Computed values

Q: What does r²SCAN+rVV10//rev-vdW-DF2 give for the reaction Al(N(CH3)2)3* + RuCl2(CO)3* → Al(N(CH3)2)3Cl* + RuCl(CO)3* on Al/Ru-terminated RuAl(110) (remark: the same calculation in rev-vdW-DF2 missed its lab check; the saddle is only one stage's, and another may be higher; a much lower path may exist; DFT didn't follow the whole path; the slab's lower magnetic state isn't used)?
A: The activation energy relative to the separately adsorbed reactants is 3.30 eV.

Q: What does PBEsol give for wurtzite GaN with Mg on 12.5% of the cation sites and W on 4.17% of the cation sites (stress-free, one quasi-random Ga40Mg6W2N48 cell, uniform polarization reversal through the layered hexagonal structure) (remark: not checked against measurements)?
A: The energy barrier to polarisation reversal, ΔE$_b$ is 314.7 meV per formula unit, the energy of the polarization-reversed state with respect to the starting state, for a fixed dopant arrangement is 5.4 meV per formula unit and the P$_{sp}$ (half the switching charge along c) is 129.3 μC/cm².